DFT results

* In2SnSe (space group I-42d, tetragonal): r2SCAN meta-GGA (remark: without scattering by electrons) lattice thermal conductivity along a at 300 K by the Boltzmann equation in r2SCAN 4.01 W/(m K), lattice thermal conductivity along b at 300 K by the Boltzmann equation in r2SCAN 4.01 W/(m K), lattice thermal conductivity along c at 300 K by the Boltzmann equation in r2SCAN 3.79 W/(m K), mean lattice thermal conductivity with one isotope of each element at 300 K by the Boltzmann equation in r2SCAN 3.96 W/(m K), lattice thermal conductivity in its best direction at 300 K by the Boltzmann equation in r2SCAN 4.01 W/(m K)
* Mg2PN3 (space group Cmc21): r2SCAN meta-GGA lattice thermal conductivity along a at 300 K by the Boltzmann equation in r2SCAN 22.15 W/(m K), lattice thermal conductivity along b at 300 K by the Boltzmann equation in r2SCAN 28.21 W/(m K), lattice thermal conductivity along c at 300 K by the Boltzmann equation in r2SCAN 30.62 W/(m K), free path beyond which half of the heat is carried at 300 K by the Boltzmann equation in r2SCAN 95.2 nm, mean lattice thermal conductivity with one isotope of each element at 300 K by the Boltzmann equation in r2SCAN 27.68 W/(m K), share of the heat-carrying phonons' scattering that is by four-phonon collisions at 300 K by the Boltzmann equation in r2SCAN 7.9 %
* Ca2GeO4 (dicalcium germanate) (space group Imma, orthorhombic): r2SCAN meta-GGA lattice thermal conductivity along a at 300 K by the Boltzmann equation in r2SCAN 9.11 W/(m K), lattice thermal conductivity along b at 300 K by the Boltzmann equation in r2SCAN 6.70 W/(m K), lattice thermal conductivity along c at 300 K by the Boltzmann equation in r2SCAN 6.79 W/(m K), free path beyond which half of the heat is carried at 300 K by the Boltzmann equation in r2SCAN 50.7 nm, mean lattice thermal conductivity with one isotope of each element at 300 K by the Boltzmann equation in r2SCAN 7.60 W/(m K), share of the heat-carrying phonons' scattering that is by four-phonon collisions at 300 K by the Boltzmann equation in r2SCAN 3.3 % [expt.: Ca2GeO4 (cunyite, Pnma): thermal conductivity = 3 W/(m K) (298 K, Cr4+-doped laser crystal)]
* BeCdSi2P4 (space group I-4, tetragonal): r2SCAN meta-GGA lattice thermal conductivity along a at 300 K by the Boltzmann equation in r2SCAN 20.57 W/(m K), lattice thermal conductivity along b at 300 K by the Boltzmann equation in r2SCAN 20.57 W/(m K), lattice thermal conductivity along c at 300 K by the Boltzmann equation in r2SCAN 19.59 W/(m K), free path beyond which half of the heat is carried at 300 K by the Boltzmann equation in r2SCAN 224.0 nm, mean lattice thermal conductivity with one isotope of each element at 300 K by the Boltzmann equation in r2SCAN 21.16 W/(m K), share of the heat-carrying phonons' scattering that is by four-phonon collisions at 300 K by the Boltzmann equation in r2SCAN 6.2 %